Simulation summary

When IrGe (Pnma) (at 12 GPa) is calculated with r2SCAN, the longest Ge–X distance (X = first-shell neighbor) is 2.542 angstrom and the ΔV/V0 is -5.910 %.